First-principles data

AlGa6P4As3 (Imm2, no. 44), Sn incorporated on the Ga sublattice (Sn_Ga) (site 6 of 6), 1 of 12 replaced / N12 / theoretical maximum bandgap in the neighbourhood of the Fermi energy: 0.914 eV / theoretical HOMO-LUMO energy gap ΔEHL: 0.000 eV
Ta5Nb2Co6 (R-3m) / PBEsol / mean atomic volume: 13.9 Å^3/atom
GaZr2 (10-10) (P63/mmc, no. 194), 4.2 Å thick film / r²SCAN-L / theoretical E_gap: 0.00 eV; vs experimental value: bulk GaZr2 (C16, I4/mcm): band gap 0 eV (a metal, no gap)
SnAg2MgTe4 (I-4, no. 82), Si incorporated on the Sn sublattice (Si_Sn), 1 of 5 replaced / HSE06 / theoretical maximum bandgap in the neighbourhood of the Fermi energy: 1.288 eV / theoretical HOMO-LUMO energy gap ΔEHL: 1.288 eV
SnGa3Rh4Sr2 (P-4m2, no. 115), neutral antisite Sn on the Rh sublattice (Sn_Rh) (site 1 of 3), 30-atom host supercell / optB88-vdW / DOS within ~0.4 eV of EF: 0.516 states/eV per atom
RhTi2C (R-3m, no. 166) / r²SCAN / unit-cell parameter a: 2.991 angstrom / lattice parameter c: 19.62 angstrom / ρ: 6.902 g/cc / average distance from each atom to its closest neighbor: 2.254 angstrom / shortest interatomic contact: 2.109 angstrom
ScCo4Sb2 (P42/mnm), (100) surface, 3.6 Å film / PBEsol / electron work function: 4.28 eV
AlZn2Ba (R-3m, no. 166), neutral Al monovacancy (V_Al), 32-atom host supercell / PBEsol / DOS within ~0.4 eV of EF: 0.648 states/eV per atom
Y2PTe (R3m, no. 160) / HSEsol / DOS within ~0.4 eV of EF: 0.375 states/eV per atom
HfPdNi (I4mm), (100) surface, 8.2 Å film / r²SCAN / electron work function: 3.97 eV
In8N5As3 (P3m1, no. 156), neutral N monovacancy (V_N) (site 1 of 5), 48-atom host supercell / r²SCAN+SOC / DOS within ~0.4 eV of EF: 0.138 states/eV per atom
SnGe4Si (I-4m2) / HSE06 / theoretical E_gap: 0.65 eV
Ga6Ir2Zr3Hf (R3m, no. 160) / PBEsol / DOS within ~0.4 eV of EF: 0.657 states/eV per atom / ΔE_mix vs. R-3m Hf2IrGa3 and R-3m Zr2IrGa3: 0.311 meV per atom
AuSr2 (001) (Pnnm, no. 58), 6.7 Å thick film / r²SCAN / surface energy: 0.55 J/m2
Ba2CuGe2O7 (P-421m), (100) surface, 8.5 Å film / r²SCAN+rVV10 / surface energy: 1.64 J/m2
InCa4Sb (101) (P4/mmm, no. 123), 8.6 Å thick film / MS-PBEl / theoretical Eg (direct): 0.211 eV
AgAu2Mn (100) (I-4m2, no. 119), 4.0 Å thick film / HSE06 / net magnetic moment μ: 1.22 μB per atom
CdMgSeTe (11-20) (R3m, no. 160), 11.0 Å thick film / LDA / ionization potential: 5.70 eV
Ga2Ru4ScHf5 (I4/mmm, no. 139) / rev-vdW-DF2 (remark: doubtful: it includes the strain energy of another functional's geometry) / ΔE_mix vs. P4/mmm Sc3Ru2Ga and P4/mmm Hf3Ru2Ga: -11.83 meV per atom
Cu2La2O5 (Cm, no. 8), N incorporated on the O sublattice (N_O) (5-fold site), 1 of 20 replaced / PBEsol / DOS within ~0.4 eV of EF: 0.431 states/eV per atom / electron spin polarization in an energy window around EF: -19.15 % / net spin magnetic moment per cell: 2.773 μB / largest on-site spin moment: 0.371 μB
SnCuBa (100) (P4/nmm, no. 129), 7.0 Å thick film / PBEsol / theoretical E_gap: 0.00 eV
Fe3Al (Fm-3m), Hf substituting for Al, 1 in 8 / PBEsol+DMFT / largest screened d-shell local moment in the paramagnetic phase: 2.336 μB / maximum instantaneous local moment of a d shell: 2.624 μB
Li2KSbSe4 (100) (I-42m, no. 121), 7.0 Å thick film / mBEEF / theoretical Eg (direct): 2.249 eV
HgCd5S3Se3 (Cm, no. 8) / optPBE-vdW / electron effective mass: 0.06 m_e